Simulation summary

1. RbPuF5 (P-1): r²SCAN+U magnetisation μ0M 0.40 T
2. Fr2KPuBr6 (Fm-3m): r²SCAN+U magnetisation μ0M 0.14 T
3. Cs2Pd2NpTe4 (C2/m): r²SCAN+rVV10 magnetisation μ0M 0.12 T, spin polarization at the Fermi level 34 %
4. Cu3RhO6 (R3): r2SCAN magnetisation μ0M 0.24 T
5. CoRhF6 (C2): r²SCAN+U magnetisation μ0M 0.50 T
6. Ti3Sn (Pm-3m): r2SCAN magnetisation μ0M 0.63 T, spin polarization at the Fermi level -54 %
7. Mn3Co (Cmcm): r2SCAN magnetisation μ0M 1.01 T, spin polarization at the Fermi level -6 %
8. MnNi12Zn3 (P4/mmm): r2SCAN magnetisation μ0M 0.61 T, spin polarization at the Fermi level -46 %
9. Ta6PtSb (Pm-3): r2SCAN magnetisation μ0M 0.089 T, spin polarization at the Fermi level 12 %
10. TlCuMnBr6 (P312): r²SCAN+U+rVV10 magnetisation μ0M 0.25 T, spin polarization at the Fermi level -73 %
11. Zr2Co3Ir (R-3m): r2SCAN magnetisation μ0M 0.51 T, spin polarization at the Fermi level -20 %
12. LaNi4Pd (Cmmm): r2SCAN magnetisation μ0M 0.22 T, spin polarization at the Fermi level -60 %